clean Rh(111), surface Rh atom (bonded to 9 Rh, and to N of the adsorbate; 0.2 Å above the adsorbate-free surface's top heavy atom; one of 2 alike) beside intact adsorbed SiMe2(NMe2)2, surface concentration Γ = 1.01 nm⁻² by r²SCAN on r²SCAN+rVV10 geometries → ground-state Bader charge of Rh 0.08 e, q_Bader(Rh) with the core hole (hole charge included) -0.04 e